Formula & Space group & Theory & Length of lattice vector a [angstrom] & Unit-cell parameter b [angstrom] & c-axis length [angstrom] & Theoretical density [g/cm3] & ⟨d$_{NN}$⟩ [angstrom] & Angle between the a and c axes of the conventional cell [deg] \\
\hline
TiSbSe$_4$ & C2/m & r2SCAN+D3(BJ) & 13.76 & 3.690 & 6.600 & 5.479 & 2.601 & 118.6 \\